threefold-coordinated (sp²) amorphous BN, reaction B-N + HF → B-F + H-N of one molecule with one B-N bond, single reaction site chosen for low E_product, 1.51 Å bond, first shell of attacked B: 3 N, of leaving N: 3 B, θ at N = 105° and 135° relative to the bond by PBE0-D3(BJ) on r²SCAN+rVV10 geometries (remark: the glass is a bond-switching model) => calculated gap of the cell at Γ (before the molecule comes) 4.25 eV
hydrogenated amorphous silicon carbon nitride (SiCN:H) with 39 at.% H (model composition Si36N22C28H54), reaction Si-C + CH3OH → Si-OCH3 + H-C of one molecule with one Si-C bond, one bond chosen as representative, 1.9 Å long, coordination 1 N + 3 C at the attacked Si and 1 H + 3 Si at the leaving C, angles to the bond at that C 104°, 110°, 121° by PBE0-D3(BJ) on r²SCAN+rVV10 geometries (remark: the glass is a bond-switching model) => calculated gap of the cell at Γ (before the molecule comes) 5.46 eV, calculated gap of the cell at Γ (with the molecule beside it, before it reacts) 5.51 eV, calculated gap of the cell at Γ (at the transition state) 5.27 eV, calculated gap of the cell at Γ (in the product) 5.06 eV
Al2SiO5 in non-crystalline form, reaction Si-O + HF → Si-F + H-O of one molecule with one Si-O bond, single representative site, bond length 1.64 Å, bond angle 129° at the leaving O, nearest neighbors 4 O for the attacked Si and 1 Si and 1 Al for the leaving O by r²SCAN+rVV10 (remark: a learned potential made the glass) => calculated gap of the cell at Γ (before the molecule comes) 4.51 eV
Hf2Si2O5N2 in non-crystalline form, reaction Hf-N + NH3 → Hf-NH2 + H-N of one molecule with one Hf-N bond, one site selected for low TS energy, d(Hf–N) = 2.06 Å, attacked Hf with 3 O and 2 N neighbors, leaving N with 4 Hf, ∠Hf–N–Hf = 94°, 103°, 136° from the attacked bond by PBE0-D3(BJ) on r²SCAN+rVV10 geometries (remark: a learned potential made the glass; the attacked bond doesn't fully break) => calculated gap of the cell at Γ (at the transition state) 5.06 eV, calculated gap of the cell at Γ (in the product) 5.09 eV
amorphous SiOCN with 11% H (modelled as Si40O40N18C10H14), reaction Si-C + HF → Si-F + H-C of one molecule with one Si-C bond, at one 1.84 Å bond picked for a low transition state, with the attacked Si bonded to 2 O, 1 N and 1 C, and the leaving C to 4 Si at angles of 96°, 103° and 119° to the bond by r²SCAN+rVV10 (remark: the glass is a bond-switching model) => calculated gap of the cell at Γ (before the molecule comes) 4.68 eV, calculated gap of the cell at Γ (with the molecule beside it, before it reacts) 4.69 eV, calculated gap of the cell at Γ (in the product) 4.63 eV
CaMgSi2O6 in non-crystalline form, reaction Mg-O + H2O → Mg-OH + H-O of one molecule with one Mg-O bond, at one 2.1 Å bond picked for a low transition state, with the attacked Mg bonded to 4 O, and the leaving O to 1 Si, 1 Mg and 2 Ca at angles of 92°, 97° and 110° to the bond by PBE0-D3(BJ) on r²SCAN+rVV10 geometries (remark: a learned potential made the glass; the molecule falls apart with next to no barrier) => calculated gap of the cell at Γ (in the product) 6.73 eV
amorphous Si2N2O, reaction Si-N + HBr → Si-Br + H-N of one molecule with one Si-N bond, at one 1.72 Å bond picked for a low transition state, with the attacked Si bonded to 1 O and 3 N, and the leaving N to 3 Si at angles of 87° and 122° to the bond by PBE0-D3(BJ) on r²SCAN+rVV10 geometries (remark: a learned potential made the glass; the highest of 2 saddles; the attacked bond doesn't fully break) => calculated gap of the cell at Γ (at the transition state) 4.94 eV
amorphous organosilicate dielectric (SiCOH) with a CH2 bridge fraction of 0.25 (model composition Si32C16O48H32), reaction Si-O + H2O → Si-OH + H-O of one molecule with one Si-O bond, single typical site: bond length 1.63 Å, Si under attack with 2 O and 2 C neighbors, departing O with 2 Si neighbors and a bond angle of 145° by PBE0-D3(BJ) on r²SCAN+rVV10 geometries (remark: the glass is a bond-switching model) => calculated gap of the cell at Γ (before the molecule comes) 7.17 eV, calculated gap of the cell at Γ (with the molecule beside it, before it reacts) 7.24 eV, calculated gap of the cell at Γ (at the transition state) 6.98 eV, calculated gap of the cell at Γ (in the product) 7.29 eV
hydrogenated amorphous silicon nitride (SiN:H) with 20% H (modelled as Si44N62H26), reaction Si-N + HF → Si-F + H-N of one molecule with one Si-N bond, at one 1.8 Å bond picked as typical, with the attacked Si bonded to 4 N, and the leaving N to 3 Si at angles of 113° and 140° to the bond by PBE0-D3(BJ) on r²SCAN+rVV10 geometries (remark: the glass is a bond-switching model; the attacked bond doesn't fully break; a higher saddle may lie on the way) => calculated gap of the cell at Γ (at the transition state) 6.01 eV
SiOₓ (amorphous, x = 1.5, cell formula Si44O66), reaction Si-O + H2O → Si-OH + H-O of one molecule with one Si-O bond, one representative site, d(Si–O) = 1.6 Å, ∠Si–O–Si = 156°, attacked Si bound to 4 O, leaving O to 2 Si by PBE0-D3(BJ) on r²SCAN+rVV10 geometries (remark: the glass is a bond-switching model) => calculated gap of the cell at Γ (before the molecule comes) 4.58 eV, calculated gap of the cell at Γ (with the molecule beside it, before it reacts) 4.42 eV
amorphous Si3N4, reaction Si-N + HCl → Si-Cl + H-N of one molecule with one Si-N bond, at one 1.74 Å bond picked for a low transition state, with the attacked Si bonded to 4 N, and the leaving N to 3 Si at angles of 91° and 124° to the bond by PBE0-D3(BJ) on r²SCAN+rVV10 geometries (remark: a learned potential made the glass) => calculated gap of the cell at Γ (before the molecule comes) 5.20 eV
a-SiC:H with 42 at.% H (modeled as Si40C44H60), reaction Si-C + H2 → Si-H + H-C of one molecule with one Si-C bond, attack at Si in 4-fold C coordination, breaking a typical 1.89 Å bond to C, which has 2 H and 2 Si nearest neighbors and bond angles of 105°, 107° and 115° with that bond by PBE0-D3(BJ) on r²SCAN+rVV10 geometries (remark: the glass is a bond-switching model) => calculated gap of the cell at Γ (before the molecule comes) 4.32 eV, calculated gap of the cell at Γ (with the molecule beside it, before it reacts) 4.32 eV, calculated gap of the cell at Γ (in the product) 4.32 eV
MgSiO3 in non-crystalline form, reaction Mg-O + H2O → Mg-OH + H-O of one molecule with one Mg-O bond, at one 1.97 Å bond picked for a low transition state and for a low product, with the attacked Mg bonded to 4 O, and the leaving O to 1 Si and 2 Mg at angles of 91° and 141° to the bond by PBE0-D3(BJ) on r²SCAN+rVV10 geometries (remark: a learned potential made the glass; the attacked bond doesn't fully break; a higher saddle may lie on the way) => calculated gap of the cell at Γ (at the transition state) 6.69 eV
borophosphosilicate glass with three B and two P to 14 Si (modelled as Si28B6P4O75), reaction B-O + HF → B-F + H-O of one molecule with one B-O bond, at one 1.35 Å bond picked for a low transition state, with the attacked B bonded to 3 O, and the leaving O to 1 B and 1 Si at an angle of 155° to the bond by PBE0-D3(BJ) on r²SCAN+rVV10 geometries (remark: the glass is a bond-switching model) => calculated gap of the cell at Γ (before the molecule comes) 7.81 eV
Y2Si2O7 in non-crystalline form, reaction Si-O + H2O → Si-OH + H-O of one molecule with one Si-O bond, for a representative 1.66 Å bond between the Si under attack (bound to 4 O) and the leaving-group O (bound to 1 Si and 2 Y, at 99° and 126° to the bond) by PBE0-D3(BJ) on r²SCAN+rVV10 geometries (remark: a learned potential made the glass) => calculated gap of the cell at Γ (before the molecule comes) 6.63 eV, calculated gap of the cell at Γ (with the molecule beside it, before it reacts) 6.80 eV, calculated gap of the cell at Γ (in the product) 6.76 eV
AlN in non-crystalline form, reaction Al-N + NH3 → Al-NH2 + H-N of one molecule with one Al-N bond, at one 1.86 Å bond picked for a low product, with the attacked Al bonded to 4 N, and the leaving N to 4 Al at angles of 94°, 101° and 139° to the bond by PBE0-D3(BJ) on r²SCAN+rVV10 geometries (remark: a learned potential made the glass; the attacked bond doesn't fully break) => calculated gap of the cell at Γ (at the transition state) 4.77 eV, calculated gap of the cell at Γ (in the product) 4.78 eV